Calculated properties

aqueous cleavage of the Si-O bond of Si(OH)2F-OSiH3 (a cluster model of SiO2) by water (helped by acetic acid), 3 added explicit waters, c(etchant) = 1 mol/L, along the associative path / r2SCAN-D4/SMD//B3LYP-D4 (remark: this method missed its lab check) / Gibbs energy of the reactant complex relative to the separated reactants (25 °C) 3.1 kJ/mol / Gibbs energy of the first transition state relative to the separated reactants (Si-O forms, 25 °C) 35.6 kJ/mol / Gibbs energy of the first intermediate relative to the separated reactants (adduct, 25 °C) 27.4 kJ/mol / Gibbs energy of the second transition state relative to the separated reactants (2 H transfers, 25 °C) 35.5 kJ/mol / Gibbs energy of the second intermediate relative to the separated reactants (adduct, 25 °C) 38.9 kJ/mol / Gibbs energy of the third intermediate relative to the separated reactants (adduct, 25 °C) 45.2 kJ/mol
bare non-crystalline InGaZnO4, Al atom (bonded to 3 C, and to O of the surface) of intact adsorbed AlEt3, coverage 0.86 × 10¹⁴ cm⁻² / r2SCAN ΔSCF on r2SCAN+rVV10 geometries (remark: not checked against measurements; one small patch, and a learned potential made the glass; at best metastable, as a reacted form is lower) / core-level Al 2p3/2 binding-energy shift (relative to Al bonded to 3 C in gaseous AlEt3) -0.20 eV / initial-state part of the Al 2p3/2 shift (relative to Al bonded to 3 C in gaseous AlEt3) 1.01 eV / final-state (screening) part of the Al 2p3/2 shift (relative to Al bonded to 3 C in gaseous AlEt3) -1.21 eV
N-decorated O vacancy near the interface of amorphous Al2O3 on amorphous SiO2, 1.2 Å into the a-Al2O3 from interface 1 / HSE (remark: one site in one model) / net spin moment (charge state +3) 0.00 μB / length of the N atom's shortest bond, to O (charge state +3) 1.255 Å / intrinsic atomic orbital (IAO) charge of the N atom (charge state +3) -0.10 e
the gas-phase dissociative ionization e⁻ + SiCl(OMe) → SiCl⁺ + OCH3 + 2 e⁻ / ωB97M-V//ωB97X-D3(BJ) (remark: not checked against measurements) / thermochemical threshold energy at 0 K 11.95 eV
gas-phase reaction HfF4(SMe2) → HfF4 + Me2S / a collision-limit estimate on ωB97M(2)//PBE0-D3(BJ) (remark: not checked against measurements) / log10 of an upper bound on the high-pressure rate constant in s⁻¹ (200 °C) 9.0 / log10 of an upper bound on the high-pressure rate constant in s⁻¹ (300 °C) 10.5 / log10 of an upper bound on the high-pressure rate constant in s⁻¹ (400 °C) 11.5
clean (110) surface of tungsten, reaction HfCp(OMe)3 → Hf(C5H5)(OMe)2* + OMe* (HfCp(OMe)3 = (cyclopentadienyl)trimethoxohafnium) at a full inhibitor layer of acetic acid (bound by AcOH → C2H3O2* + ½ H2; 7.4 per nm²), 10 Pa gas pressure, 1.48 nm² cell / transition-state theory on r2SCAN+rVV10 (remark: not checked against measurements; from a constrained structure, not a true saddle; with estimated vibrations) / log10 of the prefactor of the reaction from the adsorbed state in s⁻¹ (250 °C) 8.2 / log10 of the rate constant of the reaction from the adsorbed state in s⁻¹ (250 °C) -60.2
alpha-quartz SiO2, substitutional Cd on the Si site, ground-state configuration in each charge state / DD-r2SCAN (remark: a doubtful state; not checked against measurements) / transition level above valence band (0/-1) 4.17 eV
(11-20)-plane 180° domain wall of wz-Al0.583Sc0.417N, armchair inversion domain boundary, single random configuration of 240 sites / PBEsol on r2SCAN+rVV10 geometries (remark: not checked against measurements) / wall energy 166 mJ/m² / mean barrier for the wall to move one step, held flat 121 mJ/m²